α-quartz silicon(IV) oxide (P3<sub>2</sub>21), Al<sub>Si</sub>–F<sub>O</sub> pair, charge +1, spin 1/2, about C1 symmetry, nucleus: O with 1 Si at 1.65 Å and 1 Al at 1.72 Å, with the most spin; HSE06 (remark: HSE06, which gave the structure, may spread the hole too far; the sign means little, as η is near 1); quadrupole coupling eQVzz/h of ¹⁷O: 7.27 MHz; field-gradient asymmetry η: 0.97
monoclinic hafnium(IV) oxide (P2<sub>1</sub>/c), Li<sub>Hf</sub>, charge -2, spin 1/2, about C1 symmetry, nucleus: O with 3 Hf at 2.04 to 2.18 Å, 2.73 Å from the atom with the most spin; r2SCAN on HSE06 geometries (remark: this charge is never the stable one); quadrupole coupling eQVzz/h of ¹⁷O: 1.14 MHz; net spin on the atom (in its Voronoi cell): 0.049 electrons